Calculations on the (001) surface of La3Ta2P2N4 (I4/mmm) with the study of adsorption in HSE06 (starting from r2SCAN's structures) yield a hydrogen adsorption energy calculated with the HSE06 hybrid functional of 0.81 eV, a chlorine adsorption energy calculated with the HSE06 hybrid functional of -0.35 eV and a HSE06 adsorption energy difference ΔE_H* − ΔE_Cl* of 1.16 eV.
With DD-r2SCANH with spin-orbit coupling, we obtain for Ag1 K1 S3 Zr1 (Cmcm, #63) a calculated energy band gap of 1.93 eV.
With r2SCAN+rVV10, against HSE06's band edges, we obtain for a substitutional silver impurity at the cadmium site in Be1 Cd1 Te2 (Pna21, #33) an acceptor ionization energy ΔEA from the valence band edge of 0.39 eV and an ionisation energy of the defect's deepest level with respect to the closer band edge of 0.39 eV.
With r2SCAN, we obtain for Ca9 Ge5 (P63/m, #176) a theoretical density of 3.11 g/cc, an energy relative to the most stable decomposition products of 44 meV atom⁻¹ and a cohesive energy of 3.41 eV per atom.